First-principles data

r2SCAN+rVV10 run on La3Pd4Al7 (C2/m) finished: enthalpy of formation = -0.77 eV per atom
DFT-PBEsol run on Co2Ni13 (P-1) finished: enthalpy of formation = 0.00 eV per atom
r2SCAN+rVV10 run on Lu3HgSn6 (Cmmm) finished: enthalpy of formation = -0.49 eV per atom
HSEsol run on SrHgS2 (C2/m) finished: enthalpy of formation = -1.27 eV per atom
r2SCAN+rVV10 run on LaNi2In2 (I4/mmm) finished: enthalpy of formation = -0.37 eV per atom
DFT-r2SCAN run on La3Rh2 (R-3) finished: enthalpy of formation = -0.68 eV per atom
r2SCAN+rVV10 run on Mg4Hg11MoSe16 (Fmm2) finished: enthalpy of formation = -0.46 eV per atom
DFT-r2SCAN run on MgB2C2 (Ibam) finished: enthalpy of formation = -0.09 eV per atom
DFT-r2SCAN run on Ta3Si4 (I4/mmm) finished: enthalpy of formation = -0.34 eV per atom
r2SCAN+rVV10 run on Cd6SiTe8 (F-43m) finished: enthalpy of formation = -0.36 eV per atom
DFT-r2SCAN run on ordered GdI0.5Cl2.5 (Pm) finished: enthalpy of formation = -2.42 eV per atom
DFT-r2SCAN run on Sc3MgIr4 (R-3m) finished: enthalpy of formation = -0.96 eV per atom
r2SCAN+rVV10 run on Sr2MgCu2 (Immm) finished: enthalpy of formation = -0.01 eV per atom
DFT-r2SCAN run on PrMg2Ni9 (R-3m) finished: enthalpy of formation = -0.19 eV per atom
DFT-r2SCAN run on tetragonal As2O5 finished: enthalpy of formation = -1.19 eV per atom; vs measured: As2O5 (P212121): formation enthalpy = -217.9 kcal/mol (291 K)
DFT-HSE06 run on BaMg28Cd2ZnO32 (I4/mmm) finished: enthalpy of formation = -2.54 eV per atom
DFT-r2SCAN run on Sr2ZnAsN (P2_1/m) finished: enthalpy of formation = -1.00 eV per atom
DFT-r2SCAN run on Cu2GeTeSe2 (Imm2) finished: enthalpy of formation = -0.24 eV per atom
DFT-r2SCAN run on Tl3Mg2F7 (I4/mmm) finished: enthalpy of formation = -2.88 eV per atom
r2SCAN+rVV10 run on Sc2Te3 (R-3m) finished: enthalpy of formation = -1.38 eV per atom
DFT-r2SCAN run on AgAuS2 (C2/m) finished: enthalpy of formation = -0.12 eV per atom
r2SCAN+rVV10 run on Tb4InSe3 (I4/mmm) finished: enthalpy of formation = -1.73 eV per atom
DFT-r2SCAN run on Mg2PtSn (Pbca), no spin finished: enthalpy of formation = -0.60 eV per atom
HSEsol run on KAg2SbS4 (I-42m) finished: enthalpy of formation = -0.46 eV per atom
DFT-r2SCAN run on NbSn2 (Fddd) finished: enthalpy of formation = -0.11 eV per atom
DFT-r2SCAN run on Ca2Mn2Ni15 (R-3m) finished: enthalpy of formation = -0.10 eV per atom
HSE06+D3 run on GeAs2Se4 (R-3m) finished: enthalpy of formation = -0.13 eV per atom
DFT-r2SCAN run on Ti6WRh5 (Cmmm) finished: enthalpy of formation = -0.71 eV per atom
DFT-r2SCAN run on Sr2BeO3 (C2/c) finished: enthalpy of formation = -2.90 eV per atom
DFT-r2SCAN run on Zr5N2 (C2/c) finished: enthalpy of formation = -1.17 eV per atom
DFT-r2SCAN run on ordered Sr0.5Ca0.5Cu (Pmma) finished: enthalpy of formation = -0.06 eV per atom
DFT-r2SCAN run on RuIr2Si2 (P-6m2) finished: enthalpy of formation = -0.19 eV per atom